When GaAl₂P₂As (P3m1) is calculated with DFT-PBEsol, the cell volume per atom is 21 A^3/atom.